gas-phase dissociative electron attachment e⁻ + EtPO3H2 → PO(OH)2 + C2H5⁻, parent molecule: ethylphosphonic acid / CCSD(T)//ωB97X-D3(BJ) (remark: not checked against measurements) / 0 K thermochemical limit for the reaction 4.14 eV
In2O3 (space group Ia-3) with 6.25% of the In atoms replaced by Sc (1.9×10²¹ cm⁻³), periodically repeated neutral dopants, site with 6 O neighbors and point symmetry 2, r2SCAN lattice constants of the pristine host, no SOC / TASK on r²SCAN geometries (remark: the same calculation in HSE06 missed its lab check; another form is close in energy, and other methods may prefer it) / calculated bandgap shift upon doping, measured between the host-like band edges 0.197 eV
the reaction Ir(acac)(CO)2* → Ir(CH3C(O)CC(CH3)O)(CO)2* + H* on Ir(111) precovered with 5.0 O per nm², 1.61 nm² cell, acac: acetylacetonate / RPBE//rev-vdW-DF2 (remark: this method puts whole depositions too far uphill) / reaction energy E_rxn, non-interacting separate adsorbates 0.15 eV
zinc-blende AlP (space group F-43m, no. 216), Mo on the Al site, 1 × 10^20 defects per cm^3, each with charge +1 and 2 unpaired electrons, no phonon scattering by free carriers / HSE06 (partly with r²SCAN force constants) + T-matrix and Boltzmann transport (remark: the same calculation in r2SCAN missed its lab check on dopants that give free carriers; the defect's scattering is probably a little low; leaves out scattering by the defect's spin or reorientation) / lattice thermal conductivity reduction at 300 K 55 % / Δ(1/κ) at 300 K 12 m K/kW
baddeleyite-type HfO2, Mo on the Hf site, charge -1, spin 3/2, about C1 symmetry, nucleus: Hf with 7 O at 2.03 to 2.24 Å, 3.35 Å from the atom with the most spin / HSE06 / integrated spin magnetization in the atom's Voronoi volume 0.007 electrons / d-orbital spin population in the atom's PAW sphere 0.007 electrons
a-InGaZnO4 (cooled at 270 K/ps) with interstitial O, at a site where it rests at charge 0 as a peroxide ion, with O bonded to Zn at 2.02 Å, Ga at 2.06 Å, and O bonded to Ga at 1.98 Å, Zn at 2.03 Å / HSE06 (remark: a learned potential made the glass; not checked against measurements, and a related check on crystals missed; a single hole may be bound too weakly; one site in one model; includes a lasting rearrangement of the glass) / effective U of the defect -0.25 eV
CsCl-type RhAl(110) with one adsorbed N atom per cell, 100 Å² surface cell / r²SCAN / mean Al–N bond distance across the interface between added atoms and substrate 1.82 Å / mean Rh–N bond distance across the interface between added atoms and substrate 2.23 Å
gas-phase dissociative electron attachment e⁻ + GeF(dmamp) → GeF⁻ + dmamp, dmamp: 1-dimethylamino-2-methyl-2-propoxo / PBE0-D3(BJ)//ωB97X-D3(BJ) (remark: not checked against measurements) / 0 K thermochemical limit for the reaction 3.47 eV
In-doped wurtzite GaN with In on 33.3% of cation sites, (0001) epitaxial film, +1% biaxial strain, alloy modeled by one Ga32In16N48 SQS / r²SCAN+rVV10 (remark: not checked against measurements) / longitudinal bulk acoustic wave velocity along the c axis, open circuit 7.06 km/s
gas-phase reaction Si(nBu)(OMe)3 → SiH(OMe)3 + C4H8, C4H8: 1-butene / ωB97M(2)//PBE0-D3(BJ) (remark: not checked against measurements) / one-step enthalpic barrier at 298 K 324.1 kJ mol⁻¹
extra Ru atom in amorphous phosphosilicate with eight Si per P, q = +2, average of the lowest-energy sites of the cells / r²SCAN (remark: this method missed its lab check; the glass is a bond-switching model) / separation of the ruthenium atom from its closest neighbor 1.98 Å
(0001)-oriented wurtzite AlN between short-circuited (110)-oriented NiSi2 electrodes, ferroelectric thickness 8 cation layers, mismatch strain applied to fluorite-phase NiSi2, abrupt junctions, one domain / RPBE on r²SCAN+rVV10 geometries (remark: the same calculation in r2SCAN+rVV10 missed its lab check; an electrode reconstructed; includes any change in the interface's bonding) / ΔΦB for electrons (P away from electrode − P toward electrode) -0.62 eV
Sr/W co-substituted Pca2₁ ZrO2 (Sr on 3.12% of cation sites, W on 3.12% of cation sites), zero external stress, random alloy modelled by one Zr30SrWO64 SQS / r²SCAN+rVV10 (remark: not checked against measurements) / mean optical dielectric constant 5.08
a-SiO2 with a surface OH coverage of 4.1 per nm², reaction [C5H13O2Si]* + Ru(dmbd)(CO)3 → [C5H13O2Si]Ru(dmbd)(CO)2* + CO (Ru(dmbd)(CO)3 = tricarbonyl(2,3-dimethylbutadiene)ruthenium) at a full inhibitor layer of trimethoxy(propyl)silane (bound by Si(nPr)(OMe)3 + H* → SiC5H13O2* + CH4O; 2.8 per nm²), less one molecule per cell,, 1.45 nm² slab cell, gas phase at 10 Pa / transition-state theory on ωB97M-V//r²SCAN+rVV10 (remark: not checked against measurements; an unconfirmed saddle; one patch of a glass that a learned potential made; the slab has a lower form; with estimated vibrations) / Arrhenius activation energy at 250 °C, relative to the adsorbed state 1.98 eV / log10 k_fwd (k_fwd in s⁻¹, adsorbed reactant) at 250 °C -8.0 / decadic logarithm of the reverse reaction rate constant, k in s⁻¹, at 250 °C 9.3 / log10 of the reactive uptake coefficient at 250 °C -18.6
aqueous Si–N bond cleavage in Si(OH)3-NHSiH3 (Si3N4 cluster model) by H2O with the assistance of H3PO4, microsolvated by 3 extra waters, 1 mol/L etchant, associative route / LC-ωPBE-D3(BJ)/SMD//B3LYP-D4 (remark: this method missed its lab check; ωB97M-V's Si-N barriers are far below those from measured etch rates) / Gibbs free energy barrier at 25 °C (largest rise from the reactants or any preceding minimum) 41.6 kJ mol⁻¹ / log10 of the reaction rate per bond in 1/s from the Eyring equation at 25 °C with 1 M etchant 5.5
Mo(110) with 5.4 Cl/nm² on the terrace, etch step *MoCl3 + *Cl → MoCl4(g) (the Mo is an adatom, and takes Cl from the terrace), 1.12 nm² surface cell / rev-vdW-DF2//r²SCAN+rVV10 (remark: not checked against measurements; a structure isn't fully relaxed; its electronic state is in doubt; the open-shell product is less sure) / E_des of the gaseous product 4.95 eV
reaction of [Zn(H2O)6]²⁺ with C6H4O2²⁻ in water to give [Zn(C6H4O2)(H2O)4] and 2 H2O, ligand, in any protonation state: catecholate / ωB97M-V/SMD//B3LYP-D4 with 12 explicit outer waters plus a DLPNO-CCSD(T) correction found without them (remark: the same calculation in ωB97M-V/SMD missed its lab check; the method's mean absolute error on like measurements is 2.3 log units) / log10 of the stability constant at 25 °C 13.7
neutral loss of RhI2 from rearranged gaseous RhI3⁺ yielding I⁺ / ωB97M-V//ωB97X-D3(BJ) (remark: not checked against measurements; includes a large, rough spin-orbit shift; a ground state's spin is unsure) / energy of dissociation at 0 K 2.97 eV
A-type La2O3, Cu on the La site, ground-state configuration in each charge state / r²SCAN (remark: not checked against measurements) / trace of the relaxation volume tensor for q = -2, EF at the VBM 5.2 Å³ / relaxation volume for q = -2, EF at the CBM 4.6 Å³ / dΔE_f/dε for (001) in-plane biaxial strain (positive in tension), q = -2, εF = 0 at the VBM -98 meV/% / dE_f/dε for uniaxial stress ∥ [100] (ε > 0 in tension, q = -2, EF = E_VBM, min. over orientations) -21 meV/% / max ∂E_form/∂ε for [100] uniaxial stress, tension positive, maximum taken over orientations, charge state q = -2, εF = VBM -14 meV/%
neutral Zn atom interacting with a neutral Tl atom in vacuum, lowest-energy state found, with respect to the isolated atoms / scalar-relativistic ωB97M-V (remark: not checked against measurements; lacks spin-orbit coupling, which matters here) / interatomic potential energy U(r) at r = 1.1 Å 130.8 eV / interatomic potential energy U(r) at r = 1.2 Å 83.60 eV / interatomic potential energy U(r) at r = 1.3 Å 54.02 eV / interatomic potential energy U(r) at r = 1.4 Å 35.33 eV / interatomic potential energy U(r) at r = 1.5 Å 23.12 eV / interatomic potential energy U(r) at r = 1.6 Å 15.19 eV
clean W(110), MoCl5 adsorbed on a full inhibitor layer of isopropanol (bound by iPrOH → C3H7O* + ½ H2; 4.0 per nm²), less one molecule per cell,, 1.48 nm² supercell / r²SCAN+rVV10 (remark: not checked against measurements) / E_ads of the molecule (negative = bound) -5.28 eV
CaCu2Ge2 (space group I4/mmm, no. 139), relaxed using the r2SCAN functional / PBEsol / mean Fermi velocity vF 8.94 ×10⁵ m/s
amorphous Al2O3 with 7.2 OH per nm², 1-hexene adsorbed, 1.11 nm² cell, gas at 10 Pa / transition-state theory on optB88-vdW//r²SCAN+rVV10 (remark: not checked against measurements; one patch of a glass that a learned potential made; the slab has a lower form) / common logarithm of the fraction of sites occupied by the intact molecule at equilibrium at 250 °C, disregarding reactions -4.8
RuF4 adsorbed on the Al-terminated RuAl(100) surface / detailed balance with unit sticking on r²SCAN+rVV10//rev-vdW-DF2 (remark: the same calculation in rev-vdW-DF2 missed its lab check on binding energies) / lg(k_des/s⁻¹) at T = 200 °C -70.6 / lg(k_des/s⁻¹) at T = 300 °C -55.0 / lg(k_des/s⁻¹) at T = 400 °C -44.1